rev-vdW-DF2 predicts that COOH on Ru(0001) with 2.9 TMM nm⁻² preadsorbed (1.02 nm² cell, tmm: trimethylenemethane) has an adsorbate net charge from Bader charge analysis of -0.55 e, an adsorption-induced work function change of -0.11 eV and a highest adsorbate normal-mode frequency (harmonic approximation) of 3474 cm^-1. ωB97M-V//ωB97X-D3(BJ) predicts that the gas-phase ion-pair formation e⁻ + VCl3(OSiMe3) → VCl2(OSiMe3)⁺ + Cl⁻ + e⁻ (remark: not checked against measurements) has a thermochemical reaction threshold ΔE(0 K) of 7.79 eV. HSE06 hybrid DFT gives oxygen at the arsenic position complexed with hydrogen at an interstitial site in cubic gallium arsenide (charge +1, spin 1/2, about Cs symmetry, nucleus: H with 1 O at 0.99 Å, part of the defect, 2.26 Å from the atom with the most spin) (remark: this charge is never the stable one) a ¹H HFC Axx (principal value of smallest magnitude) of 25.5 MHz, a ¹H principal hyperfine coupling constant (intermediate in magnitude) of -34.6 MHz and a ¹H principal hyperfine coupling constant (largest in magnitude) of -35.0 MHz. PBEsol on HSE06 geometries gives zirconium at the hafnium position complexed with an oxygen interstitial in ferroelectric orthorhombic hafnia (charge -1, spin 1/2, about C1 symmetry, nucleus: Hf with 8 O at 2.06 to 2.48 Å, 2.1 Å from the atom with the most spin) (remark: this charge is never the stable one; the electron may be partly the host's own; the isotropic part lacks core polarization) an A_iso(¹⁷⁷Hf) of -19.6 MHz and a ¹⁷⁷Hf anisotropic hyperfine parameter b (A∥ = a + 2b) of 0.99 MHz. optB86b-vdW predicts that a bilayer of GaSe-type GaInS2 (S-In-Ga-S from the bottom) on SnS2 midway between AbC AccA and AbC BaaB stacking (anion positions in capital letters, lowest plane first, strained to remove the lattice mismatch) (remark: not checked against measurements) has an energy relative to AbC AccA stacking of 18.99 meV per unit cell, a van der Waals gap (distance between facing atomic planes) of 3.118 Å and a ΔV (top vacuum − bottom vacuum) of 389.4 mV. HISS gives Ir on Ti's site in rutile TiO2 (space group P42/mnm) (net spin 3 μB at charge +2 and 2 μB at charge +1) (remark: depends on the cell's size) a configuration coordinate displacement ΔQ for the +2/+1 transition of 1.52 amu^½ Å and a largest single-atom relaxation between charge states +2 and +1 of 0.09 Å. HSE06 on r²SCAN geometries predicts that a Ga atom (bonded to 4 O; 3.67 Å from the defect) at an O vacancy (charge +2; the missing O was bonded to 1 In and 2 Ga; nearest metals Ga at 2.1 Å, In at 2.3 Å, Ga at 3.1 Å, Ga at 3.5 Å and In at 3.6 Å) in amorphous In-Ga oxide (In:Ga = 1:5) (remark: such values missed their lab check; a learned potential made the glass) has a ⁷¹Ga quadrupole coupling constant (C_Q) of 13.5 MHz. r2SCAN meta-GGA gives F on O's site next to P on Si's site in HfSiO4 (space group I41/amd) (charge 0) (remark: such values missed their lab check, which had only other elements; the frozen core may make Hf's shifts 10 to 20% too large) an initial-state Hf 4f core-level shift ΔEB with respect to the perfect crystal for the atom at 2.7 Å from the defect centre of 0.11 eV, an initial-state Hf 4f core-level shift ΔEB with respect to the perfect crystal for the atom at 3.5 Å from the defect centre of 0.05 eV and an initial-state Hf 4f core-level shift ΔEB with respect to the perfect crystal for the atom at 5.8 Å from the defect centre of -0.29 eV. r2SCAN meta-GGA predicts that a suspended 1.07 nm diameter [110]-oriented nanowire of AuAl2 (purple plague) (space group Fm-3m, No. 225) (periodic Al14Au7 cell of 21 atoms, current parallel to the wire, at 300 K) (remark: not checked against measurements; partly reconstructed from the ideal cut) has a ballistic conductance of 6.44 G₀, a ballistic conductance per unit area of 0.559 ×10¹⁵ S/m², a ballistic conductance per area normalized to the bulk value of 0.784 and a σ/σ_bulk in the constant relaxation time approximation with τ = τ_bulk of 0.527. r2SCAN meta-GGA gives an ordered alloy with Pd on 1 of 16 Cu sites in Cu (space group Fm-3m) (neutral Cu15Pd cell of symmetry Im-3m, in tension along [110], other stresses relaxed) a bond length d of the most stretched Cu–Cu pair at a tensile strain of 8.8% of 2.786 Å and a bond length d of the most stretched Cu–Cu pair at a tensile strain of 10% of 2.827 Å. LAK on r²SCAN geometries predicts that a Ga atom (bonded to 4 O; 3.40 Å from the defect) at interstitial H (charge -1; as H on metal; nearest metals Zn at 1.7 Å, In at 1.8 Å, Ga at 2.8 Å, Ga at 2.9 Å and Ga at 3.4 Å) in amorphous 1:4:1 indium-gallium-zinc oxide (remark: such values missed their lab check; a learned potential made the glass; usually not the lowest form at this charge) has a ⁷¹Ga quadrupole coupling constant (C_Q) of 14.9 MHz. LC-ωPBE-D3(BJ)/SMD//B3LYP-D4 gives the aqueous cleavage of the Si-O bond of SiH2(SiH3)-OH (a cluster model of silicon) by water (helped by H3PO4) (plus 3 explicit H2O, etchant conc. 1 M, proceeding associatively) (remark: this method missed its lab check) a ΔG(separated reactants → reactant complex) at 25 °C of 25.6 kJ mol⁻¹, a Gibbs energy of the addition intermediate at 25 °C measured from the isolated reactants of 58.9 kJ mol⁻¹, a ΔG_TS2 (Si-O breaking + H transfer, T = 25 °C, relative to the free reactants) of 58.1 kJ mol⁻¹ and a Gibbs free energy of the product complex relative to the separated reactants at 25 °C of 17.8 kJ mol⁻¹.